First-principles data

We ran DFT (r2SCAN) on In₄K (I4/mmm, no. 139) and found that its density is 5.52 g/cm³, its cohesive energy is 2.34 eV/atom and its states at Fermi level is 0.24 per eV per atom.

When CuIr₂Tb₂Zn (C2/m, no. 12) is calculated with DFT (r2SCAN), the density is 13.25 g/cm³ and the states at Fermi level is 0.506 per eV per atom.

We ran DFT (r2SCAN) on F₂K (I4/mmm, no. 139) and found that its density is 2.58 g/cm³, its energy above competing phases is -24 meV/atom and its cohesive energy is 2.92 eV/atom.

We ran r2SCAN+U+rVV10 on K3MnInCl6 (R-3m) and found that its density is 2.42 g/cm³ and its energy above competing phases is 87 meV/atom.

When ClNa₄O₄Ta (C2/c, no. 15) is calculated with DFT (PBE), the density is 3.89 g/cm³, the energy above competing phases is -10 meV/atom and the cohesive energy is 4.78 eV/atom.

We ran r2SCAN+rVV10 on TlSnF3 (P1) and found that its density is 6.70 g/cm³ and its cohesive energy is 3.95 eV/atom.

We ran DFT (r2SCAN) on AlCoO₆Pr₂ (R3̄, no. 148) and found that its density is 7.16 g/cm³ and its energy above competing phases is -6 meV/atom.

When barium titanate (Cmc2₁, no. 36) is calculated with DFT (r2SCAN), the density is 5.81 g/cm³, the energy above competing phases is 6 meV/atom and the cohesive energy is 6.45 eV/atom. Experimentally, BaTiO3 (P4mm) has a density of 6.017 g/cm³ (theoretical (fully dense) density).

We ran DFT (r2SCAN) on CuMnSn (P6₃mc, no. 186) and found that its density is 7.41 g/cm³, its cohesive energy is 3.45 eV/atom and its states at Fermi level is 0.242 per eV per atom.

We ran r2SCAN+rVV10 on Cu₂O₂Pb (C2/c, no. 15) and found that its density is 8.28 g/cm³ and its cohesive energy is 4.20 eV/atom.

We ran DFT (r2SCAN) on C₂Ta₃W (P3m1, no. 156) and found that its density is 15.46 g/cm³, its energy above competing phases is 62 meV/atom, its cohesive energy is 8.37 eV/atom and its states at Fermi level is 0.29 per eV per atom.

When F₃Mo₇Rb₃S₁₄ (P6̄, no. 174) is calculated with r2SCAN+rVV10, the density is 4.16 g/cm³, the energy above competing phases is 86 meV/atom and the cohesive energy is 4.68 eV/atom.